First-principles data

Q: What does DD-r2SCAN give for Feᵢ in beta-silicon nitride (net magnetization 3 μB (q = -1), 2 μB (q = -2), metastable geometry for q = -1) (remark: a lower electronic state was found; such values missed their lab check)?
A: The emission width at 0 K (electron capture at charge -1) is 0.51 eV.

Task: estimate the DD-r2SCAN result for the V_O–V_O center in monoclinic gallium(III) oxide (3-fold Ga-coordinated O site (mean distance 1.91 Å) and 4-fold Ga-coordinated O site (mean distance 2.01 Å), total magnetic moment 1 μB for q = +3 and 0 μB for q = +2, metastable configuration for q = +2) (remark: one charge is never the lowest (negative U); the pair isn't bound at some charges; the host also self-traps holes; such values missed their lab check).
Answer: emission width at 0 K (hole capture at charge +2) 0.47 eV

Task: estimate the HISS result for a substitutional vanadium atom in diamond cubic silicon (N↑ − N↓ equivalent to 1 μB at q = 0 and 2 μB at q = -1) (remark: the spin is unsure; such values missed their lab check).
Answer: emission width at 0 K (electron capture at charge 0) 0.08 eV and emission width at 0 K (hole capture at charge -1) 0.08 eV

Task: estimate the DD-r2SCAN result for P on O's site in monoclinic HfO2 (P21/c) (on the O site with 3 Hf neighbours at a mean 2.08 Å, net spin 0 μB at charge +3 and 1 μB at charge +2, in a metastable form at charge +3) (remark: it has rearranged away from the named sites; one charge is never the lowest (negative U); one vibration describes it poorly; the host also self-traps holes; such values missed their lab check).
Answer: emission width at 0 K (hole capture at charge +2) 0.41 eV

Task: estimate the DFT-r2SCAN result for the V_C–V_C center in 4H-silicon carbide (on two quasi-cubic C lattice sites, total spin moment 1 μB in the -1 charge state and 0 μB in the -2 charge state) (remark: such values missed their lab check).
Answer: emission width at 0 K (hole capture at charge -2) 0.34 eV

Q: What does DD-r2SCAN give for the V_Si–C_Si center in zinc-blende Si₀.₅Ge₀.₅ (ordered alloy, total magnetic moment 1 μB for q = +1 and 0 μB for q = 0) (remark: the same atoms are lower as another defect; the spin is unsure; may be a broken-symmetry spin state; such values missed their lab check)?
A: The emission width at 0 K (electron capture at charge +1) is 0.08 eV.

Task: estimate the DFT-r2SCAN result for Pt_Ge in diamond-cubic germanium (N↑ − N↓ equivalent to 0 μB at q = 0 and 1 μB at q = -1) (remark: the spin is unsure; such values missed their lab check).
Answer: emission width at 0 K (hole capture at charge -1) 0.03 eV

Task: estimate the DD-r2SCAN result for Ag_Ga in wurtzite gallium nitride (N↑ − N↓ equivalent to 3 μB at q = +1 and 2 μB at q = 0) (remark: such values missed their lab check).
Answer: emission width at 0 K (electron capture at charge +1) 0.35 eV and emission width at 0 K (hole capture at charge 0) 0.33 eV

Task: estimate the HISS result for Coᵢ in α-aluminum oxide (R3̄c, No. 167) (N↑ − N↓ equivalent to 3 μB at q = +2 and 2 μB at q = +1) (remark: such values missed their lab check).
Answer: emission width at 0 K (electron capture at charge +2) 0.79 eV and emission width at 0 K (hole capture at charge +1) 0.80 eV

Task: estimate the DD-r2SCAN result for N_O in IGZO (P2/m, No. 10) (cation-ordered structure, O site coordinated by 2 Ga + 2 Zn, average distance 2.03 Å, total magnetic moment 2 μB for q = +1 and 1 μB for q = 0, metastable configuration for q = +1) (remark: one charge is never the lowest (negative U); such values missed their lab check).
Answer: emission width at 0 K (electron capture at charge +1) 0.51 eV

Task: estimate the DFT-HSE06 result for Ni_C in cubic diamond (carbon) (N↑ − N↓ equivalent to 0 μB at q = +2 and 1 μB at q = +1) (remark: such values missed their lab check).
Answer: emission width at 0 K (electron capture at charge +2) 0.23 eV

Q: What does DD-r2SCAN give for Re on Si's site in alpha-quartz SiO2 (P3221) (net spin 1 μB at charge +2 and 2 μB at charge +1) (remark: such values missed their lab check)?
A: The emission width at 0 K (electron capture at charge +2) is 0.66 eV and the emission width at 0 K (hole capture at charge +1) is 0.65 eV.

Q: What does HISS give for V_La in A-lanthana (net magnetization 1 μB (q = 0), 0 μB (q = -1), metastable geometry for q = 0) (remark: the same atoms are lower as another defect; such values missed their lab check)?
A: The emission width at 0 K (electron capture at charge 0) is 0.48 eV.

Q: What does DFT-r2SCAN give for Os_Zr in monoclinic zirconium dioxide (P2₁/c, No. 14) (N↑ − N↓ equivalent to 2 μB at q = 0 and 1 μB at q = -1) (remark: the host also self-traps holes; such values missed their lab check)?
A: The emission width at 0 K (hole capture at charge -1) is 0.48 eV.

Task: estimate the DFT-r2SCAN result for N_Al in 2H-aluminum nitride (net magnetization 0 μB (q = 0), 1 μB (q = -1), metastable geometry for q = 0) (remark: a lower electronic state was found; such values missed their lab check).
Answer: emission width at 0 K (electron capture at charge 0) 0.51 eV and emission width at 0 K (hole capture at charge -1) 0.51 eV

Task: estimate the HISS result for Ag_Ti in rutile titanium dioxide (net magnetization 0 μB (q = -1), 1 μB (q = -2), metastable geometry for q = -2) (remark: the spin is unsure; a lower electronic state was found; depends on the cell's size; such values missed their lab check).
Answer: emission width at 0 K (electron capture at charge -1) 0.60 eV